TaTiZn (#67) was studied in DFT (r2SCAN), where its average atomic basin volume of titanium from Bader analysis equals 12.6 Å³, its average atomic basin volume of tantalum from Bader analysis equals 20.2 Å³ and its average atomic basin volume of zinc from Bader analysis equals 16.7 Å³. Within DFT (r2SCAN), 2H-AsGa is found to have a conduction-band density-of-states effective mass of 0.062 m0, a conduction-band effective DOS at 300 K of 3.9e+17 per cm³, an energy separation to the next conduction band of 0.04 eV, an effective mass of holes of 0.55 m0, a m*_DOS,h of 0.87 m0 and a valence-band effective DOS at 300 K of 2e+19 per cm³. Experiment gives AsGa (F-43m) a hole mass of 0.47 m_e (averaged mass). Y2Rh3PtGa4 (P-4m2) was studied in DFT (r2SCAN), where its mean Bader charge on yttrium atoms equals 1.83 e, its mean Bader charge on rhodium atoms equals -1.14 e, its mean Bader charge on platinum atoms equals -1.21 e and its mean Bader charge on gallium atoms equals 0.24 e. Ag7YZn5 (#44) was studied in DFT (r2SCAN), where its real part of the dielectric function at 633 nm equals -18 and its imaginary part of the dielectric function at 633 nm equals 13. Cu3Ge5K2O14 (#2) was studied in DFT (r2SCAN), where its formation energy equals -1.60 eV per atom. Within r²SCAN+U, As2O9Sr2V (#9) is found to have a conduction-band density-of-states effective mass of 5.2 m0, a conduction-band effective DOS at 300 K of 3e+20 per cm³, an energy offset of the next same-spin conduction band of 0.02 eV, a spin splitting between the conduction band edges of 0.77 eV, an effective mass of holes of 11 m0 and a m*_DOS,h of 10 m0. Within DFT (r2SCAN), CuLa5Pb3 (#193) is found to have a magnetization of 0.075 T and a DOS spin polarization at EF of 64 %. Within r²SCAN+rVV10, PSrTe3 (#14) is found to have a theoretical V(∂Eg^dir/∂V) of 0.40 eV and a K of 29.5 GPa. AlHf2Ru4Sc (#166) was studied in DFT (r2SCAN), where its volume-normalized absorption cross section of a small nanosphere in water (400–700 nm) equals 10 μm²/μm³ and its volume-normalized absorption cross section of a small nanosphere in water (700–1350 nm) equals 8.0 μm²/μm³. Within r²SCAN+U, Br12Pu7Se (#148) is found to have a formation energy of -1.86 eV per atom. Within hybrid DFT (HSE06), O6TeYb2 (#150) is found to have a theoretical min. direct gap of 4.66 eV. Within DFT (r2SCAN), C2InZr4 (#166) is found to have a shear modulus G of 73.7 GPa, an elastic modulus of 185 GPa, a Poisson coefficient of 0.26, a density ρ of 6.66 g/cc, a K of 126 GPa and a universal elastic anisotropy (AU) of 1.4. AgGaHg2S4 (#121) was studied in DFT (r2SCAN), where its shear modulus G equals 16.8 GPa, its elastic modulus equals 46.3 GPa, its Poisson coefficient equals 0.38, its density ρ equals 6.19 g/cc, its K equals 62.6 GPa and its universal elastic anisotropy (AU) equals 1.1. Within DFT (r2SCAN), Al3Au2Hf2PtZr (#38) is found to have a dNN(Au–Al) of 2.60 Å, a dNN(Pt–Al) of 2.61 Å, a dNN(Hf–Pt) of 2.77 Å and a dNN(Zr–Pt) of 2.82 Å. C7H7CuINO2 (P21/c) was studied in r²SCAN+rVV10, where its C44 equals 10.8 GPa, its C55 equals 5.9 GPa, its C66 equals 11.2 GPa, its C15 equals 1.0 GPa, its C25 equals 1.0 GPa and its C35 equals 6.1 GPa. Br9CaMg2Rb3 (#164) was studied in r²SCAN+rVV10, where its formation energy equals -1.95 eV per atom. Within DFT (r2SCAN), MgZn2Zr3 (#123) is found to have a shear modulus G of 43.1 GPa, an elastic modulus of 112 GPa, a Poisson coefficient of 0.30, a density ρ of 6.09 g/cc, a K of 95.2 GPa and a universal elastic anisotropy (AU) of 2.1. Within DFT (r2SCAN), HfTiZr (#187) is found to have an Im ε_inter at ħω = 0.5 eV of 75, an Im ε_inter at ħω = 0.75 eV of 59, an Im ε_inter at ħω = 1 eV of 42, an Im ε_inter at ħω = 1.25 eV of 34, an Im ε_inter at ħω = 1.5 eV of 30 and an Im ε_inter at ħω = 2 eV of 27. CaCuAgIn (F-43m) was studied in DFT (r2SCAN), where its Im ε_inter at ħω = 3 eV equals 4.9 and its Im ε_inter at ħω = 5 eV equals 6.3. Y3Ga4Al2 (C2/m) was studied in DFT (r2SCAN) (remark: metallic, and in good metals electrons carry most of the heat), where its Pugh's ductility index (B/G) equals 1.31, its longitudinal sound velocity equals 5.50 km/s, its speed of sound (transverse waves) equals 3.38 km/s, its Debye sound velocity vD equals 3.73 km/s, its TD equals 401 K and its minimum lattice contribution to the thermal conductivity equals 0.89 W/m-K. Cl3Gd5O10Te2 (#12) was studied in DFT (r2SCAN), where its mean Bader charge on gadolinium atoms equals 2.18 e, its mean Bader charge on tellurium atoms equals 2.37 e, its mean Bader charge on chlorine atoms equals -0.77 e and its mean Bader charge on oxygen atoms equals -1.33 e. Ba2NiRuO6 (P63/mmc) was studied in hybrid DFT (HSE06), where its theoretical energy gap equals 0.00 eV. Cs2I4RbTl (#10) was studied in r²SCAN shifted to the HSE06 gap+SOC, where its refractive index at 589 nm at 36° to the c axis equals 1.91, its 589 nm refractive index along an indicatrix axis inclined at 17° to a equals 1.92 and its index of refraction along b at a wavelength of 589 nm equals 1.93. Eu5Li6Sn9 (#63) was studied in DFT (r2SCAN), where its magnitude of the Eu spin magnetic moment with spin-orbit coupling equals 6.84 μ_B and its net spin magnetisation including spin-orbit coupling equals 7.22 μB per formula unit.